DFT results

We ran transition-state theory on r2SCAN+rVV10 (no better than guessing on published processes) on the initial uptake of (cyclopentadienyl)trimethoxohafnium after the inhibitor aniline (100 Pa; a layer with a one-molecule gap in each cell wherever it stays) on W(110) (bare) against a-Si3N4 terminated by NH2 at 4.3 per nm² and NH at 4.3 per nm² (10 Pa precursor partial pressure) (remark: this method missed its lab check on sticking probabilities; first steps on ideal surfaces, not a film's selectivity; one patch of a glass that a learned potential made; the slab has a lower form; this approach missed its lab check on selectivity; uptake on W(110) may be too high) and found that its log10 uptake rate on W(110) minus log10 uptake rate on Si3N4 at 150 °C is 3.4, its log10 uptake rate on W(110) minus log10 uptake rate on Si3N4 at 250 °C is 3.9 and its log10 uptake rate on W(110) minus log10 uptake rate on Si3N4 at 350 °C is 4.6.